monoclinic Sc₅Ga₃ [C2/m, monoclinic] by Meep, on r²SCAN -> wire-grid polarizer extinction ratio at 248 nm 33.6 dB, 248 nm transmittance as a wire-grid polarizer 44 %
Y3Te4 [R3m] by vdW-DF-cx -> net spin moment 0.0 μB/atom